With r2SCAN+rVV10, we obtain for the band of the Si-O stretch of OH bonded to Hf and Si (one mode per cell) at the reacting site after the step O-HfCl3* + O → O-HfOCl2* + Cl (earlier: HfCl4 binds at O-H and loses Cl as HCl) on hydroxylated α-cristobalite SiO2(101) (single silanols, 4.9 OH/nm²) (cell covering 1.6 square nanometres) (remark: such values missed their lab check in r2SCAN+rVV10; the product may have lower forms) a harmonic frequency of 804 cm⁻¹. Calculations on vacancy-mediated migration of Cu in palladium silicide in P-62m, hexagonal (Pd-site substitutional–vacancy pair, vacancy also on the Pd site) with optB86b-vdW on r2SCAN geometries (remark: not checked against measurements; activation energies built on it missed their lab check) yield an E_m along [001] of 0.94 eV, an upper-bound activation energy for migration in three dimensions of 1.04 eV and a peak energy of the highest impurity–vacancy exchange step, measured from the most strongly bound impurity–vacancy pair of 0.84 eV. Calculations on substitutional Fe on the Dy site in C-type Dy₂O₃ (8a site, CN = 6 (O), d_avg = 2.28 Å) with DD-RSH-CAM (remark: less sure for a partly filled d or f shell; the host's gap may be too wide; this method missed its lab check) yield a (+/0) defect level above the top of the valence band of 1.55 eV, a (+/0) defect level below the bottom of the conduction band of 5.18 eV, a (0/-) defect level above the top of the valence band of 4.80 eV and a (0/-) defect level below the bottom of the conduction band of 1.93 eV. Calculations on gaseous InH3(py) (name: trihydrido(pyridine)indium) with G0W0@ωB97X-D3(BJ)//ωB97X-D3(BJ) yield a BE of occupied level 1 (levels counted from the highest, degeneracies grouped) of 9.5 eV. Calculations on H at an interstitial site in amorphous In-Hf-Zn oxide (In:Hf:Zn = 3:1:2 at. ratio) (averaged over samples) with DD-PBE0 (remark: a learned potential made the glass; not checked against measurements) yield a +1/-1 charge-state transition level measured downward from the CBM (each charge at its preferred site, non-hydride configurations excluded at -1) of -0.31 eV. Calculations on initially clean amorphous Al2O3 after adsorption of 5.4 HCl/nm² (simulation cell with a 1.11 nm² cross-section parallel to the surface) with HSE06//r2SCAN+rVV10 (remark: a rebuilt layer, which a real surface needn't reach; one patch of a glass that a learned potential made) yield a ΔV_vac relative to the unmodified surface, referenced to the bulk-like potential in the slab interior of 0.81 eV. With DD-RSH-CAM, we obtain for Hf on Zr's site in ZrO2 in P42/nmc (remark: a further charge may be stable) an only stable charge state q of 0.00 e. With r2SCAN+rVV10 on rev-vdW-DF2 geometries, we obtain for an ordered monolayer of the phosphonic acid C7H9O3P (R-PO(OH)2 → RPO3H* + ½ H2, R = benzyl) on bare W(110) (4.04 molecules per nm², 2 per cell) (remark: not checked against measurements) a per-molecule reaction energy ΔE_r (from the uncoated surface and gaseous reactant, ΔE_r < 0 favorable) of -3.35 eV and a work function of the bare surface of 5.02 eV.